DFT results

Crystal; Space group; Method; Result
Cu2MgO3; Pmmn, no. 59; r²SCAN; "density ρ 5.54 g cm⁻³; cohesive energy 4.47 eV/atom"
FeHfO6Sr2; I-4c2, no. 120; PBE+U; density ρ 6.48 g cm⁻³
La2O6VZn; P21/c, no. 14; r2SCAN+U; density ρ 6.70 g cm⁻³
Al3FeO6; R3, no. 146; r2SCAN+U; "maximum on-site magnetic moment 3.94 Bohr magnetons; magnetization 0.00 T; energy gain of the FM state over the most stable alternative spin configuration -84.3 meV per magnetic atom"